Computed values

| crystal | symmetry | case | theory | volume [Å³ per atom] |
|---|---|---|---|---|
| HfCu | P4/nmm, No. 129 | - | SOGGA | 16.2 |
| MgZrGa6 | P4/mmm, No. 123 | - | PBEsol | 17.0 |
| Al2Ga2P3As | P3m1, No. 156 | - | r²SCAN | 21.0 |
| LaSc2Ga2 | I4/mmm, No. 139 | - | MS-PBEl | 24.4 |
| Zn3S2Se | R3m, No. 160 | - | r²SCAN | 20.6 |
| Ba2SrSO6 | Fm-3m | - | SCAN+rVV10 | 13.6 |
| SrTiPt2Ga | I-4m2, No. 119 | (001) in-plane biaxial strain of -1.5% | PBEsol | 19.4 |
| TiNbVW | F-43m, No. 216 | (001) in-plane biaxial strain of +0.75% | HSE06 | 15.8 |
| TaNb2P5 | Cmc21 | - | PBEsol | 17.1 |
| BeZn3S2Te2 | Amm2, No. 38 | - | r²SCAN | 22.4 |
| TaCoCuAl | Pmm2, No. 25 | - | PET-OMat-S (machine-learned potential) | 13.8 |
| Mo2RuNi | Pmm2, No. 25 | - | PBEsol | 13.6 |
| RbLiCd3O4 | Cm, No. 8 | +1% strain applied along the [010] axis | HSE06 | 15.6 |
| Ag2BiGaSe4 | I-4, No. 82 | - | vdW-DF3-opt2 | 28.3 |
| Ge2BiInTe5 | Cm, No. 8 | - | LDA | 29.0 |
| CsRb2AuF4 | Imm2, No. 44 | - | r2SCAN+D3(BJ) | 21.5 |